Computed values

a-InGaZnO4 obtained at a quenching rate of 270 K ps⁻¹, Ga atom (bonded to 4 O; 2.99 Å from the defect) at interstitial H (charge +1; as a hydroxyl; nearest metals Zn at 2.5 Å, Zn at 2.5 Å, In at 2.7 Å, Ga at 3.0 Å and Ga at 3.0 Å) / r2SCAN meta-GGA (remark: such values missed their lab check; a learned potential made the glass) / ⁷¹Ga NMR quadrupolar coupling parameter C_Q: -6.5 MHz / ηQ: 0.86